Computed values

With r2SCAN meta-GGA, we obtain for PbMg5S3Se3 (Cm) (remark: doubtful) a m$_{h}$* (harmonic average over directions) of 1.174 m_0.